According to r2SCAN on r2SCAN+rVV10 geometries, an O atom (bonded to Mo) of intact adsorbed MoOCl4 on dried a-SiO2 slab with a free OH coverage of 1.4 nm⁻² and strained Si exposed at the surface (coverage 0.69 per nm²) (remark: one small patch, and a learned potential made the glass; the surface is metastable, as it has a lower form; at best metastable, as a reacted form is lower; less sure, as electrons probably drifted into a level that the hole pulls down) has a Bader charge on O in the core-hole state, including the charge of the hole of -0.45 e and a Bader electron gain ΔN of the adsorbate in response to core ionization (overestimates the transferred charge) of 0.28.
At the r2SCAN on r2SCAN+rVV10 geometries level, a surface O atom (bonded to In, and to C and Al of the adsorbate; 0.7 Å above the adsorbate-free surface's top heavy atom) beside reacted AlMe2Cl (split into CH3AlCl (on O) and CH3 (on O)) on clean amorphous InGaZnO4 (coverage 0.86 per nm²) (remark: one small patch, and a learned potential made the glass; other products may be lower) shows a ground-state q_Bader(O) of -1.34 e and a Bader charge on O in the core-hole state, including the charge of the hole of -0.78 e.
According to r2SCAN on r2SCAN+rVV10 geometries, an O atom (bonded to C and Si) of intact adsorbed (3-aminopropyl)triethoxysilane on hydroxylated (-111) surface of monoclinic HfO2 with 2.3 terminal and 2.3 bridging OH groups per nm² (coverage 0.76 per nm²) (remark: partly dissociated, with a bond stretched by over 18%; a bond of the surface opens) has a ground-state q_Bader(O) of -1.39 e, a Bader charge on O in the core-hole state, including the charge of the hole of -0.79 e and a Bader electron gain ΔN of the adsorbate in response to core ionization (overestimates the transferred charge) of 0.13.
At the r2SCAN on r2SCAN+rVV10 geometries level, a surface O atom (bonded to 3 Zn, and to Hf of the adsorbate; level with the adsorbate-free surface's top heavy atom; one of 2 alike) beside the adsorbed product of the step HfCl4 → HfCl3* + Cl* on clean wz-ZnO(10-10) surface (coverage 0.75 per nm²) (remark: the product may have lower forms) shows a ground-state q_Bader(O) of -1.26 e, a Bader charge on O in the core-hole state, including the charge of the hole of -0.80 e and a full span of initial-state O 1s XPS shifts within the set of like atoms (highest − lowest) of 0.19 eV.
At the r2SCAN on r2SCAN+rVV10 geometries level, an O atom (bonded to H and C, and to Al of the surface) of intact adsorbed tBuOH on OH-terminated amorphous Al2O3 (7.2 OH nm⁻²) (coverage 0.90 per nm²) (remark: one small patch, and a learned potential made the glass; the surface is metastable, as it has a lower form) shows a ground-state q_Bader(O) of -1.28 e, a Bader charge on O in the core-hole state, including the charge of the hole of -0.80 e and a Bader electron gain ΔN of the adsorbate in response to core ionization (overestimates the transferred charge) of 0.11.
According to r2SCAN on r2SCAN+rVV10 geometries, an O atom (bonded to 3 Pt of the surface) of the adsorbed product of the step RuO4 → RuO3* + O* on bare Pt(111) (coverage 0.94 per nm²) (remark: the program warned about the relaxation's electronic state; the product may have lower forms) has a ground-state q_Bader(O) of -0.71 e, a Bader charge on O in the core-hole state, including the charge of the hole of -0.60 e and a Bader electron gain ΔN of the adsorbate in response to core ionization (overestimates the transferred charge) of 0.91.
According to r2SCAN, the S_O–Ga_i complex in monoclinic Ga2O3 (charge +1, on the Ga site with 6 O at 1.94 to 2.08 Å and the O site with 3 Ga at 1.84 to 1.94 Å, atom: O with 4 Ga at 1.90 to 2.13 Å, 2.1 Å from the defect) has an O Bader charge q (ground state) of -1.31 e and an O Bader charge variation ΔQ with respect to the perfect lattice of -0.01 e.
According to r2SCAN on r2SCAN+rVV10 geometries, an O atom (in Cl2MoO2; bonded to Mo) of reacted MoO2Cl2 (inserted into a surface Si-Si bond) on dimerized Si(100) (2×1) fully covered by OH/H pairs, one per dimer, with the OH groups in line along one side of the row (coverage 0.85 per nm²) (remark: other products may be lower) has a ground-state q_Bader(O) of -0.72 e.